First-principles data

## orthorhombic Y3ZrN4 (Cmmm)
r2SCAN results
elastic constant C11: 378 GPa
elastic constant C12: 94.5 GPa
elastic constant C13: 105 GPa
elastic constant C22: 400 GPa
elastic constant C23: 91.7 GPa
elastic constant C33: 377 GPa

## trigonal RbCr(SO4)2 (P-3)
r2SCAN+U results
average spin moment m_s per Cr site including the moments it induces: 3 Bohr magnetons